Calculated properties

crystal & system & functional & CQ(⁶⁹Ga) [MHz] & Voronoi spin population of the atom [electrons] \\
\hline
wurtzite GaN & N self-interstitial complexed with Ga-site Al, charge 0, spin 1/2, about C1 symmetry, nucleus: Ga with 4 N at 1.91 to 1.95 Å, 5.38 Å from the atom with the most spin & r2SCAN on HSE06 geometries & 6.31 & 0.002 \\